Na2SrCdSb2 in Pmc21 / r2SCAN / polycrystalline shear modulus in the Voigt-Reuss-Hill approximation: 16.11 GPa / Young's modulus (Voigt–Reuss–Hill average): 41.29 GPa / Poisson's ratio ν_H in the Hill approximation: 0.282 / longitudinal acoustic velocity (polycrystalline average): 3.402 km/s / transverse acoustic velocity v_T in polycrystalline form: 1.875 km/s / Debye temperature Θ_D from the average sound velocity: 201.2 K
Si5Ge3Sn2 in R3m, #160 / PBE / polycrystalline shear modulus in the Voigt-Reuss-Hill approximation: 39.37 GPa / Young's modulus (Voigt–Reuss–Hill average): 97.33 GPa / C11: 110.9 GPa / C12: 36.85 GPa / C13: 31.03 GPa
MgCdZnTe3 in P63mc / PET-OMAD-S (machine-learned potential) / polycrystalline shear modulus in the Voigt-Reuss-Hill approximation: 14.62 GPa / Young's modulus (Voigt–Reuss–Hill average): 39.10 GPa / C11: 59.74 GPa / C12: 32.07 GPa / C13: 26.08 GPa / C33: 72.42 GPa
TiMo3N2 in Imm2, #44 / PET-MAD-S 1.6 (machine-learned potential) / polycrystalline shear modulus in the Voigt-Reuss-Hill approximation: 109.7 GPa / Young's modulus (Voigt–Reuss–Hill average): 287.6 GPa
Rb2NiO2 in I4/mmm / PBE / polycrystalline shear modulus in the Voigt-Reuss-Hill approximation: 11.61 GPa / Young's modulus (Voigt–Reuss–Hill average): 29.97 GPa / C11: 34.33 GPa / C12: 14.54 GPa / C13: 15.98 GPa / C33: 59.98 GPa
Ba4HfZrPb2O12 in I4/mmm, #139 / SevenNet-l3i5 (machine-learned potential) / polycrystalline shear modulus in the Voigt-Reuss-Hill approximation: 75.08 GPa / Young's modulus (Voigt–Reuss–Hill average): 188.0 GPa / highest zone-center phonon frequency of the computed cell: 730.0 cm⁻¹
SnSi2Ge3 in I-4m2, #119 / PBEsol / polycrystalline shear modulus in the Voigt-Reuss-Hill approximation: 46.00 GPa / Young's modulus (Voigt–Reuss–Hill average): 113.4 GPa / C11: 139.6 GPa / C12: 24.03 GPa / C13: 47.77 GPa
RuCo in P2/m, #10 / MACE-MPA-0 (machine-learned potential) / polycrystalline shear modulus in the Voigt-Reuss-Hill approximation: 136.3 GPa / Young's modulus (Voigt–Reuss–Hill average): 345.1 GPa
NiRu3Si8 in Pm-3m, #221 / PET-OMat-S (machine-learned potential) / polycrystalline shear modulus in the Voigt-Reuss-Hill approximation: 50.69 GPa / Young's modulus (Voigt–Reuss–Hill average): 137.5 GPa / highest zone-center phonon frequency of the computed cell: 364.1 cm⁻¹
Sn3Ge3P8 in P-6, #174 / MACE-MPA-0 (machine-learned potential) / polycrystalline shear modulus in the Voigt-Reuss-Hill approximation: 12.68 GPa / Young's modulus (Voigt–Reuss–Hill average): 33.07 GPa / C11: 48.91 GPa / C12: 15.96 GPa / C13: 12.47 GPa / C33: 77.71 GPa
InAu2BiSb2 in R3m, #160 / PET-OMat-S (machine-learned potential) / polycrystalline shear modulus in the Voigt-Reuss-Hill approximation: 4.32 GPa / Young's modulus (Voigt–Reuss–Hill average): 12.65 GPa / C11: 77.35 GPa / C12: 59.11 GPa / C13: 58.60 GPa / C33: 57.74 GPa
Ag3In2BiO6 in C2/m / PBEsol / polycrystalline shear modulus in the Voigt-Reuss-Hill approximation: 27.18 GPa / Young's modulus (Voigt–Reuss–Hill average): 75.54 GPa / highest zone-center phonon frequency of the computed cell: 576.0 cm⁻¹ / Poisson's ratio ν_H in the Hill approximation: 0.390 / longitudinal acoustic velocity (polycrystalline average): 4.454 km/s / transverse acoustic velocity v_T in polycrystalline form: 1.895 km/s
TiTaAgAl3 in Amm2, #38 / PET-MAD-S 1.6 (machine-learned potential) / polycrystalline shear modulus in the Voigt-Reuss-Hill approximation: 79.94 GPa / Young's modulus (Voigt–Reuss–Hill average): 195.7 GPa / Poisson's ratio ν_H in the Hill approximation: 0.224 / longitudinal acoustic velocity (polycrystalline average): 5.613 km/s / transverse acoustic velocity v_T in polycrystalline form: 3.348 km/s / Debye temperature Θ_D from the average sound velocity: 436.0 K
HfZr2CN2 in P-3m1 / PET-OMat-S (machine-learned potential) / polycrystalline shear modulus in the Voigt-Reuss-Hill approximation: 148.5 GPa / Young's modulus (Voigt–Reuss–Hill average): 366.4 GPa / C11: 427.5 GPa / C12: 128.6 GPa / C13: 138.8 GPa / C33: 394.7 GPa
WMo2Si6 in C222, #21 / LDA (remark: doubtful) / polycrystalline shear modulus in the Voigt-Reuss-Hill approximation: 161.0 GPa / Young's modulus (Voigt–Reuss–Hill average): 391.9 GPa / Poisson's ratio ν_H in the Hill approximation: 0.217 / longitudinal acoustic velocity (polycrystalline average): 7.634 km/s / transverse acoustic velocity v_T in polycrystalline form: 4.588 km/s / Debye temperature Θ_D from the average sound velocity: 640.4 K
CdCrSe2 in R3m, #160 / PET-OMat-S (machine-learned potential) / polycrystalline shear modulus in the Voigt-Reuss-Hill approximation: 6.92 GPa / Young's modulus (Voigt–Reuss–Hill average): 19.80 GPa / C11: 64.77 GPa / C12: 43.95 GPa / C13: 37.68 GPa / C33: 65.15 GPa
HfZrSe4 in P2/m / PBE+D3(BJ) / polycrystalline shear modulus in the Voigt-Reuss-Hill approximation: 27.12 GPa / Young's modulus (Voigt–Reuss–Hill average): 65.40 GPa / mixing energy relative to HfSe2 and ZrSe2 in the P-3m1 structure: 0.796 meV/atom / Poisson's ratio ν_H in the Hill approximation: 0.205
MgCdZn2SeTe3 in Pm / PET-OMAD-S+D3(BJ) (machine-learned potential) / polycrystalline shear modulus in the Voigt-Reuss-Hill approximation: 16.87 GPa / Young's modulus (Voigt–Reuss–Hill average): 45.47 GPa / highest zone-center phonon frequency of the computed cell: 300.8 cm⁻¹ / mixing energy relative to Cd2Zn2SeTe3 and Mg2Zn2SeTe3 in the Pmm2 structure: 0.352 meV/atom
TaW3Ge4Si4 in Cm, #8 / MACE-MPA-0 (machine-learned potential) / polycrystalline shear modulus in the Voigt-Reuss-Hill approximation: 143.8 GPa / Young's modulus (Voigt–Reuss–Hill average): 352.0 GPa / highest zone-center phonon frequency of the computed cell: 345.0 cm⁻¹ / mixing energy relative to WGeSi and TaGeSi in the Cm structure: 1.901 meV/atom / Poisson's ratio ν_H in the Hill approximation: 0.224 / longitudinal acoustic velocity (polycrystalline average): 6.131 km/s
Mo2RuIrO8 in P2/m, #10 / MACE-MPA-0 (machine-learned potential) (remark: doubtful: it relaxed to a cell whose proportions differ from the given one's by over 8%) / polycrystalline shear modulus in the Voigt-Reuss-Hill approximation: 70.23 GPa / Young's modulus (Voigt–Reuss–Hill average): 190.4 GPa / highest zone-center phonon frequency of the computed cell: 525.0 cm⁻¹ / mixing energy relative to Ru3IrO8 and Mo3IrO8 in the P2/m structure: 51.19 meV/atom / Poisson's ratio ν_H in the Hill approximation: 0.356 / longitudinal acoustic velocity (polycrystalline average): 6.542 km/s
ScAlN2 in P4/mmm, #123 / LDA / polycrystalline shear modulus in the Voigt-Reuss-Hill approximation: 187.4 GPa / Young's modulus (Voigt–Reuss–Hill average): 445.6 GPa / mixing energy relative to ScN and AlN in the Fm-3m structure: 189.1 meV/atom / Poisson's ratio ν_H in the Hill approximation: 0.189 / longitudinal acoustic velocity (polycrystalline average): 10.68 km/s / transverse acoustic velocity v_T in polycrystalline form: 6.611 km/s
Ce4IrRuFe2Si4 in I-42m, #121 / SevenNet-l3i5 (machine-learned potential) / polycrystalline shear modulus in the Voigt-Reuss-Hill approximation: 31.71 GPa / Young's modulus (Voigt–Reuss–Hill average): 84.07 GPa / highest zone-center phonon frequency of the computed cell: 379.1 cm⁻¹ / mixing energy relative to Ce2RuFeSi2 and Ce2IrFeSi2 in the P-4m2 structure: 0.012 meV/atom
In2GaAl2P5 in R3m / SevenNet-0 (machine-learned potential) / polycrystalline shear modulus in the Voigt-Reuss-Hill approximation: 29.47 GPa / Young's modulus (Voigt–Reuss–Hill average): 77.60 GPa / C11: 113.1 GPa / C12: 50.52 GPa / C13: 47.04 GPa / C33: 119.7 GPa
Al6P2Sb3As in Cm / PET-OMAD-S (machine-learned potential) / polycrystalline shear modulus in the Voigt-Reuss-Hill approximation: 32.57 GPa / Young's modulus (Voigt–Reuss–Hill average): 83.08 GPa / highest zone-center phonon frequency of the computed cell: 408.2 cm⁻¹ / mixing energy relative to Al3PAs2 and Al3PSb2 in the Cm structure: 7.091 meV/atom / Poisson's ratio ν_H in the Hill approximation: 0.276 / empirical Vickers hardness estimate: 4.918 GPa